TASK gives an O vacancy in the near-interface region of amorphous Al2O3 on (001)-oriented bixbyite In2O3 (2.4 Å into the bixbyite In2O3 from interface 1, at a site bonded to 4 In) (remark: one site in one model; shallow levels aren't counted) a stable charge state with the Fermi level at the valence band maximum of bixbyite In2O3 of 2 e and a charge state of lowest formation energy with E_F at the CBM of In2O3 in the bixbyite structure of 0.00 e.